a single Hf adatom at an A step (with a square microfacet) of Al(111) was studied in r2SCAN+rVV10 (remark: the adatom is metastable, as it's lower once it enters or rearranges the surface), where its d(Al)_min at the bottom of the step equals 2.67 Å and its absolute Hirshfeld spin moment at the foot of the step equals 0.00 μ_B.